First-principles data

Sr₂IrNi [No. 160] | r2SCAN+rVV10 | density of electronic states g(E) within roughly 0.2 eV on either side of the Fermi level: 1.261 states/eV per atom | ⟨vF⟩: 2.268 10⁵ m/s
Sr₂AuSb [No. 123] | PBEsol | mean atomic volume: 29.2 Å3/atom
FrCuS [No. 63] | PET-MAD-S 1.6+D3(BJ) (machine-learned potential) | mean atomic volume: 34.6 Å3/atom
Sc₂SnSb [No. 166] | MACE-MPA-0 (machine-learned potential) | minimum optical phonon frequency ω_min at the Γ point (imaginary modes negative): 101.6 cm^-1
GaAl₂P₂Sb [No. 119], +2% biaxial strain in the (001) plane | PBEsol+D3(BJ) | theoretical Eg^dir: 0.972 eV
Nb₅Cr [No. 65], -3.6% biaxial strain in the (010) plane | PBEsol | density of electronic states g(E) within roughly 0.2 eV on either side of the Fermi level: 1.219 states/eV per atom | total energy per atom referenced to zero strain: 19.20 meV atom⁻¹ | mean in-plane stress σ∥ (positive = tensile): -5.772 GPa
SrZnO2 [R-3m] | r2SCAN | lattice parameter a: 3.813 Å | c-axis length: 17.88 Å | density: 4.095 g cm⁻³ | mean nearest-neighbour (NN) spacing: 1.938 Å | shortest Sr nearest-neighbour distance: 2.525 Å | longest Sr bond length in the first coordination shell: 2.525 Å
InZn4Al2 [C2/m] | PBEsol | minimum optical phonon frequency ω_min at the Γ point (imaginary modes negative): 49.05 cm^-1 | electron-phonon coupling constant λ: 0.786 | 300 K electron mean free path: 7.728 nm
ZrNbSe₄ [No. 119] | PBEsol | minimum optical phonon frequency ω_min at the Γ point (imaginary modes negative): 72.24 cm^-1 | ab-plane electron-phonon resistivity at room temperature: 140.7 μΩ-cm | c-axis ρe-ph at room temperature: 254.4 μΩ-cm | electron-phonon coupling constant λ: 1.060 | 300 K electron mean free path: 1.728 nm
Y2Ag2Te3Se [Cm] | r2SCAN | mean atomic volume: 28.5 Å3/atom
Tl2LiAgThO4 [Cm] | MACE-MPA-0 (machine-learned potential) | minimum optical phonon frequency ω_min at the Γ point (imaginary modes negative): 34.11 cm^-1
SnGe [R-3m], -2% biaxial strain in the (0001) plane | GAM | mean atomic volume: 31.4 Å3/atom
SrAg₆F₈ [No. 148] | B3LYP | theoretical Eg^dir: 2.842 eV
MgZn4Se3Te2 [R3m], -2% biaxial strain in the (0001) plane | r2SCAN (remark: without LO-TO splitting) | highest-frequency Γ mode without LO–TO splitting: 324 cm^-1
ordered BaSi₀.₅Ge₀.₅ [No. 38] | MACE-MPA-0 (machine-learned potential) | minimum optical phonon frequency ω_min at the Γ point (imaginary modes negative): 65.57 cm^-1
Ti₂Ni₂Si [No. 71] | vdW-DF2 | theoretical E_gap: 0.00 eV